DFT results

SSe$_7$TiZr$_3$ (P3m1) by rev-vdW-DF2 -> density of states N(E) averaged over approximately E$_F$ ± 0.4 eV 0.224 states/eV per atom
CdCu$_2$S$_4$Si (Ama2) by PBEsol -> density of states N(E) averaged over approximately E$_F$ ± 0.4 eV 0.239 states/eV per atom, total energy with respect to the I$\bar{4}$2m-ordered phase 144.9 meV/atom
cobalt platinum nickel silicide (CoPtNi$_2$Si$_4$) (Fmm2), I4mm ordering, 100% unlike pairs by optB86b-vdW -> density of states N(E) averaged over approximately E$_F$ ± 0.4 eV 0.400 states/eV per atom
Cu$_4$N$_{12}$OSb$_6$ (I$\bar{4}$3m) by MN15-L -> density of states N(E) averaged over approximately E$_F$ ± 0.4 eV 0.610 states/eV per atom
Ti2NbMoCo4Al4 (Cm) by PBEsol -> density of states N(E) averaged over approximately E$_F$ ± 0.4 eV 0.695 states/eV per atom
zirconium platinum nickel silicide (Zr$_2$PtNiSi$_4$) (Cmc2$_1$), Cmc21 ordering, 50% unlike pairs by PBEsol -> density of states N(E) averaged over approximately E$_F$ ± 0.4 eV 0.483 states/eV per atom, total energy with respect to the Pm-ordered phase -10.43 meV/atom
TaRu5CoAl5 (I-4m2) by PBEsol -> density of states N(E) averaged over approximately E$_F$ ± 0.4 eV 0.587 states/eV per atom
magnesium copper phosphide (MgCu$_4$P$_2$) (P4$_2$/mnm) by PBEsol (remark: doubtful) -> density of states N(E) averaged over approximately E$_F$ ± 0.4 eV 0.146 states/eV per atom
AlGaNAs (Pmm2), Pmm2 order with 44% unlike pairs by LDA -> density of states N(E) averaged over approximately E$_F$ ± 0.4 eV 0.140 states/eV per atom
Sc-Pd-Pt compound Sc$_2$PdPt (P4/mmm) by PBEsol -> density of states N(E) averaged over approximately E$_F$ ± 0.4 eV 0.648 states/eV per atom
Pt-Ni-Ag-Al compound Pt$_2$Ni$_3$AgAl$_6$ (Amm2) by PBEsol -> density of states N(E) averaged over approximately E$_F$ ± 0.4 eV 0.335 states/eV per atom
iridium cobalt palladium silicide (Ir$_2$CoPdSi$_2$) (P3m1), biaxial ε$_∥$ = -3%, (0001) plane by PBEsol -> density of states N(E) averaged over approximately E$_F$ ± 0.4 eV 0.630 states/eV per atom, electron spin polarization in an energy window around E$_F$ -28.94 %, largest local spin magnetic moment μ$_{spin}$ 1.256 Bohr magnetons, strain-induced change in total energy 29.71 meV/atom, average in-plane stress (tensile positive) -11.78 GPa